First-principles data

1L-BiOI/TaS$_2$; r²SCAN+rVV10; energy per unit area to separate the interface into unrelaxed slabs: 0.253 J/m2; sheet-to-surface distance: 3.418 Å; work function Φ of the contact: 6.112 eV; vacuum level change (sheet-covered minus bare surface): -0.149 eV
CdSe(0001) covered by Pb; r²SCAN with HSE06 band edges (remark: this method failed a lab check: a barrier's change between two contacts on one III–V crystal; this method failed a lab check: a barrier's change between two nitrides or other such compounds on Si or Ge); n-type Schottky barrier: -0.25 eV; p-type Schottky barrier: 1.66 eV